- 4H-carborundum, C_{Si}–B_{Si} center, lowest-energy configuration for each charge state: DFT-HSE06 (remark: not checked against measurements) (+1/0) thermodynamic transition level above the valence band edge 0.39 eV, pressure derivative of the (+1/0) level position above the valence-band maximum -3 meV/GPa, linear pressure coefficient of E_CBM − ε(+1/0) 6 meV/GPa
- fcc Rh Σ9 (114)[11̄0] symmetrical tilt grain boundary with Mg impurity, solute on the Rh site 0.7 Å away from the interface plane, boundary area of 1.23 nm² per solute atom: DFT-r2SCAN (remark: this method missed its lab check) segregation energy relative to a substitutional site in bulk Rh (negative = favorable segregation) -0.10 eV
- MoOCl4 adsorbed on bare CoSi2(111), ending in a Si-Co-Si trilayer, coverage 0.91 per nm², intact: r2SCAN+rVV10 (remark: partly dissociated, with a bond stretched by over 18%; at best metastable, as a reacted form is lower in r2SCAN+rVV10) E_def(surface) 0.50 eV, adsorbate distortion energy 4.57 eV, adsorbate-slab interaction energy, excluding deformation energies -8.37 eV, nonlocal vdW term of the adsorption energy -0.67 eV, zero-point vibrational energy difference upon adsorption 0.00 eV, highest harmonic vibrational frequency of the adsorbate 769 cm^-1
- an extra O atom in amorphous Zr41Si11N48, mean over cells, without zero-point energy: PBEsol on rescaled r2SCAN geometries (remark: not checked against measurements; a most stable site has a host atom moved to another place, and a lower one may have been missed; the glass itself settled at a site, which makes this unsure; leaves out a cell with no converged saddle; for H in metallic glasses such barriers are mostly above the measured ones; a learned potential made the glass) diffusion barrier 2.48 eV
- (111)-oriented TiN with one NH on every N site of the next growth layer, Ti atom (in C6H18N3Ti; bonded to 3 N, and to 3 N of the surface) of the adsorbed product of the step N-Ti(NEtMe)3* + NH3 → N-Ti(NH2)(NEtMe)2* + HNEtMe (earlier: Ti(NEtMe)4 binds at N-H and loses NEtMe as HNEtMe), at a coverage of 1.08/nm²: r2SCAN ΔSCF on r2SCAN+rVV10 geometries (remark: its lab check passed, but had no case like this; an idealized termination; the product may have lower forms; less sure for a transition metal in a compound) ΔBE(Ti 2p3/2) vs. the substrate peak 1.09 eV, initial-state Ti 2p3/2 chemical shift referenced to the substrate signal 0.53 eV, final-state contribution to the Ti 2p3/2 core-level shift relative to the substrate peak 0.56 eV
- bare Al(111), ordered monolayer of the thiol C8H18S (R-SH → RS* + ½ H2, R = octyl), 3.63 molecules per nm², 1 per cell: optB88-vdW on rev-vdW-DF2 geometries (remark: this kind of calculation missed its lab check; such changes were mostly too negative; noisy by about 0.05 eV; a thicker slab binds a little more weakly) work function change upon coating -0.81 eV
- amorphous SiO2 between Mo(110) electrodes with 1.8 more O per nm², La on Mo's site (1.6 Å into the amorphous SiO2 from the electrode's outer plane; nearest its centre are La at 0.0 Å, O at 2.2 Å and O at 2.5 Å) in a stack: PBEsol on r2SCAN geometries (remark: atoms' shifts narrowly missed their lab check; one small model of the interface; the stack has a lower, rebuilt form; includes a wider rearrangement of the stack; atoms move off their sites) defect-induced initial-state O 1s CLS of a single atom at 3.5 Å from the centre of the defect 0.47 eV, mean defect-induced chemical shift of the molybdenum 3d binding energy (initial state, 2 atoms at 3.6 Å from the defect centre) -0.04 eV, defect-induced initial-state O 1s CLS of a single atom at 3.6 Å from the centre of the defect 0.11 eV
- monoclinic hafnium(IV) oxide (P2₁/c), Irᵢ defect, charge 0, spin 1/2, about C1 symmetry, nucleus: O with 3 Hf at 2.05 to 2.18 Å and 1 Ir at 2.47 Å, 2.47 Å from the atom with the most spin: r2SCAN on HSE06 geometries (remark: this charge is never the stable one; in a test radical the isotropic part was over 25% off the all-electron value) a_iso(¹⁷O) -76.6 MHz, uniaxial hyperfine constant b of the oxygen-17 nucleus (A∥ = a + 2b) -22.1 MHz
- disilicon dinitride oxide, primary Si recoil, sinoite structure, c < b < a, PKA with 3 N and 1 O nearest neighbours, 200 atoms at 0 K, launch direction about 3° from a bond, pointing toward that neighbour, 3° from the closest bond, 97° from c, closest pass 0.1 Å to the O atom 1.6 Å ahead: r2SCAN molecular dynamics peak kinetic energy of the most energetic secondary recoil for a primary recoil of 11.9 eV 5.7 eV, peak kinetic energy of the most energetic secondary recoil for a primary recoil of 14.3 eV 7.0 eV, peak kinetic energy of the most energetic secondary recoil for a primary recoil of 17.2 eV 8.8 eV, peak kinetic energy of the most energetic secondary recoil for a primary recoil of 20.6 eV 10.9 eV, peak kinetic energy of the most energetic secondary recoil for a primary recoil of 24.8 eV 13.5 eV, peak kinetic energy of the most energetic secondary recoil for a primary recoil of 29.7 eV 16.7 eV
- In(CH₃)₂(OH)···H₂O precursor complex on the gas-phase protolysis pathway to In(CH₃)(OH)₂ + CH₄, multiplicity: singlet: ωB97M-V//ωB97X-D3(BJ) (remark: not checked against measurements) relative enthalpy ΔH at 298 K (isolated reactants taken as zero) -60.0 kJ mol⁻¹
- indium gallium oxide (amorphous, 1 In per 2 Ga), Ga atom (bonded to 4 O; 3.49 Å from the defect) at interstitial H (charge -1; as a hydroxyl; nearest metals Ga at 2.5 Å, Ga at 2.6 Å, In at 2.9 Å, In at 3.1 Å and Ga at 3.3 Å): DFT-r2SCAN (remark: such values missed their lab check; a learned potential made the glass; it may ionize in a larger cell; metals trap two of the electrons, and in HSE06 such forms are almost never as stable as charge +1) quadrupole interaction constant C_Q of the ⁷¹Ga nucleus 14.8 MHz, quadrupolar asymmetry parameter ηQ 0.84
- H_i defect in amorphous In-Ga-Zn oxide, cation ratio In:Ga:Zn = 1:2:1, realization no. 1 of the 171-atom cell: HSE06 + transition-state theory with r2SCAN prefactors (remark: a learned potential made the glass; the activation energy is too high, to judge by measurements) log D0 (base 10, D0 in cm²/s) from the Arrhenius relation D = D0 exp(-Ea/kT), q = +1, 100 to 400 °C -1.2